{"formula": "Pb2HfZrO6", "sg": "P4/mmm", "xc": "GGA-PBEsol", "theoretical minimum direct band gap [eV]": 2.355}